DFT results

r2SCAN+rVV10//rev-vdW-DF2 run on CH3CCC(CH3)O_ads → CH3C(O)CCCH2_ads + H_ads step on the Ru/Si-terminated surface of CsCl-type RuSi(110) (remark: the same calculation in rev-vdW-DF2 missed its lab check) finished: activation energy from the adsorbed reactant = 0.63 eV, transition-state energy referenced to the vapor-phase reactant = -2.09 eV
LAK ΔSCF on r2SCAN geometries run on amorphous oxide of In and Ga in the atomic ratio 3:1, O atom (neighbours In at 2.14 Å (which has 5 O), In at 2.18 Å (6 O), In at 2.29 Å (4 O), In at 2.34 Å (6 O); 2.76 Å from the defect) at an O vacancy (charge 0; the missing O was bonded to 3 In; nearest metals In at 1.7 Å, In at 2.0 Å, In at 2.1 Å, In at 3.7 Å and In at 3.7 Å) (remark: not checked against measurements; a learned potential made the glass; the structure isn't a minimum in HSE06; it may ionize in a larger cell) finished: O 1s chemical shift in binding energy, referenced to the average of all O sites in the defect-free film = -0.07 eV
a mean-field microkinetic model on r2SCAN+rVV10//rev-vdW-DF2 (worse than guessing on published processes) run on Ru(tmm)(CO)3/purge/HI/purge/H2/purge sequence for thermal ALD of Ru on Ru(0001), doses: 10 Pa for 2 s then 100 Pa for 10 s then 100 Pa for 10 s, with 5 s purges, tmm: trimethylenemethane (remark: this model missed its lab check; the model has no sink for the precursor's carbon, so any that stays limits growth; self-limited growth, with solid C favoured) finished: net growth per cycle (GPC) of Ru at 300 °C = 2.8 atoms/nm²
r2SCAN+rVV10 run on HfCl4 on unpassivated amorphous HfO2, adsorbed without dissociation, 0.84/nm² (remark: partly dissociated, with a bond stretched by over 18%; one small patch, and a learned potential made the glass; at best metastable, as a reacted form is lower in r2SCAN+rVV10) finished: energy cost of deforming the surface to its adsorbed geometry = 2.04 eV, molecular deformation energy on adsorption = 2.92 eV, interaction energy of the deformed adsorbate and surface = -8.67 eV, nonlocal dispersion component of E_ads = -0.62 eV, change in zero-point energy upon adsorption = 0.02 eV, largest harmonic wavenumber of the adsorbed species = 368 cm-1
r2SCAN on HSE06 geometries run on wurtzite GaN in P63mc, #186, P_N–H_i, charge 0, spin 1/2, about Cs symmetry, nucleus: Ga with 3 N at 1.93 Å and 1 P at 2.22 Å, 2.51 Å from the atom with the most spin, mean of 2 alike (remark: this charge is never the stable one; the isotropic part lacks core polarization; in a test radical the isotropic part was over 25% off the all-electron value) finished: isotropic hf interaction constant a of ⁶⁹Ga = 112 MHz, b(⁶⁹Ga) (axial hf term, A∥ = a + 2b) = 7.53 MHz
PBEsol + Kubo-Greenwood run on Pd2Al3 in P-3m1, #164, atomic site-swapping disorder, direction-averaged, atomic motion neglected, long-range order 0.75, ordered limit 1, random limit 0 (remark: not checked against measurements) finished: ρ_res = 63.6 μΩ cm
r2SCAN+rVV10 run on adsorbed Ru monomer on compressively strained Cu(110) (3%, biaxial) finished: nearest-neighbor Cu distance at the saddle point of the minimum-barrier hop = 2.36 angstrom, adatom height at the transition state of the easiest hop, relative to the clean surface's outermost atom = 1.16 angstrom, Bader charge at the saddle point of the lowest-barrier hop = -0.06 e, magnitude of the Hirshfeld atomic spin population N↑ − N↓ of the adatom at the easiest hop's saddle point = 2.17 μB
r2SCAN on HSE06 geometries run on tetragonal SrTiO3, Mg_Ti, charge -1, spin 1/2, about C1 symmetry, nucleus: Mg with 6 O at 2.02 to 2.10 Å, part of the defect, 2.1 Å from the atom with the most spin (remark: this charge is never the stable one; some of the distortion may be the host's own; the isotropic part lacks core polarization) finished: isotropic part of the ²⁵Mg hyperfine tensor = 0.66 MHz, b(²⁵Mg) = (A∥ − a)/2 = -0.37 MHz